Simulation summary

[HSE] GaSiTe (R-3m): volume = 28.4 Å3/atom
[r²SCAN+U] platinum vanadium oxide (PtVO4) (Cmmm): volume = 10.4 Å3/atom
[r²SCAN] zinc manganese tungsten nitride (Zn17MnW18N36) (P-3m1): volume = 9.8 Å3/atom
[r²SCAN] cobalt ruthenium silicide (Co2RuSi2) (Pmma): volume = 12.3 Å3/atom